| Crystal | Symmetry | System | Theory | Remark | Result |
|---|---|---|---|---|---|
| gamma-MgH2 | Pbcn | - | HSE06 hybrid DFT | - | calculated widest gap near the Fermi level 4.797 eV; calculated gap between filled and empty levels 4.797 eV |
| WSTe | R3m, No. 160 | 2D form, number of layers: 2 | optB86b-vdW | doubtful | electron affinity 5.70 eV |
| hexagonal indium nitride(10-10) surface | - | 6.1 Å thick layer | DFT-LDA | doubtful: it includes the strain energy of another functional's geometry | surface energy 1.35 J/m² |
| PdSn | - | (010)-cut slab, approximately 8 Å thick, with Pt on the outermost Pd sites | DFT-LDA | - | density of states within about 0.2 eV of the Fermi level 0.504 states/eV per atom |